{"formula": "CoAl", "sg": "Pm-3m", "case": "under hydrostatic tension", "xc": "DFT (r2SCAN)", "remark": "run without spin, though a magnetic state lies lower at the highest stress", "Co-Al bond length (most elongated bond) at an average linear strain of 0% [angstrom]": 2.442, "Co-Al bond length (most elongated bond) at an average linear strain of 0.8% [angstrom]": 2.462, "Co-Al bond length (most elongated bond) at an average linear strain of 2% [angstrom]": 2.491, "Co-Al bond length (most elongated bond) at an average linear strain of 4% [angstrom]": 2.540, "Co-Al bond length (most elongated bond) at an average linear strain of 6% [angstrom]": 2.589, "Co-Al bond length (most elongated bond) at an average linear strain of 8% [angstrom]": 2.637}